Q: What does PBEsol+U+V (U and V by linear response) give for SrCdOsO5 [C2/c] (element: Os)?
A: The largest atomic magnetic moment from PBEsol+U+V is 0.81 Bohr magnetons.